{"formula": "gaseous ReO(NMe2)⁻", "case": "anion of: (dimethylamido)oxorhenium", "xc": "ωB97M-V//ωB97X-D3(BJ)", "ground-state multiplicity": 2}
{"formula": "gaseous V(CF3)Cl3⁺", "case": "cation of: trichloro(trifluoromethyl)vanadium", "xc": "ωB97M-V//ωB97X-D3(BJ)", "ground-state multiplicity": 1}
{"formula": "gaseous Rh(acac)(C2H4)2⁺", "case": "cation of: (acetylacetonato)bis(ethylene)rhodium", "xc": "ωB97M-V//ωB97X-D3(BJ)", "ground-state multiplicity": 2}
{"formula": "gaseous IrF2⁺", "case": "cation of: iridium difluoride", "xc": "ωB97M-V//ωB97X-D3(BJ)", "ground-state multiplicity": 5}
{"formula": "gaseous RuH2(PF3)2⁺", "case": "rearranged, cation of: dihydridobis(trifluorophosphine)ruthenium", "xc": "ωB97M-V//ωB97X-D3(BJ)", "ground-state multiplicity": 2}
{"formula": "gaseous Ir(OMe)⁻", "case": "anion of: methoxoiridium", "xc": "ωB97M-V//ωB97X-D3(BJ)", "remark": "a ground state's spin is unsure", "ground-state multiplicity": 2}
{"formula": "gaseous IrF5", "case": "name: iridium pentafluoride", "xc": "ωB97M-V//ωB97X-D3(BJ)", "ground-state multiplicity": 3}
{"formula": "gaseous Ga(NH3)⁻", "case": "in loosely held pieces, anion of: amminegallium", "xc": "ωB97M-V//ωB97X-D3(BJ)", "ground-state multiplicity": 3}
{"formula": "gaseous Pt(acac)⁺", "case": "cation of: (acetylacetonato)platinum", "xc": "ωB97M-V//ωB97X-D3(BJ)", "ground-state multiplicity": 1}
{"formula": "gaseous FeCp(CO)", "case": "name: carbonyl(cyclopentadienyl)iron", "xc": "ωB97M-V//ωB97X-D3(BJ)", "ground-state multiplicity": 4}
{"formula": "gaseous Ru(CO)4(NMe3)⁺", "case": "cation of: tetracarbonyl(trimethylamine)ruthenium", "xc": "ωB97M-V//ωB97X-D3(BJ)", "ground-state multiplicity": 2}
{"formula": "gaseous Rh(OAc)⁺", "case": "cation of: (acetato)rhodium", "xc": "ωB97M-V//ωB97X-D3(BJ)", "ground-state multiplicity": 2}
{"formula": "gaseous [MoCl4]2", "xc": "ωB97M-V//PBE0-D3(BJ)", "remark": "a ground state's spin is unsure", "spin multiplicity of the ground state": 5}
{"formula": "gaseous SbO2⁺", "case": "cation of: antimony dioxide", "xc": "ωB97M-V//ωB97X-D3(BJ)", "remark": "a ground state's spin is unsure", "ground-state multiplicity": 3}
{"formula": "gaseous ClCN", "case": "name: cyanogen chloride", "xc": "ωB97M-V//ωB97X-D3(BJ)", "ground-state multiplicity": 1}
{"formula": "gaseous PdCpF", "case": "name: (cyclopentadienyl)fluoropalladium", "xc": "ωB97M-V//ωB97X-D3(BJ)", "remark": "a ground state's spin is unsure", "ground-state multiplicity": 3}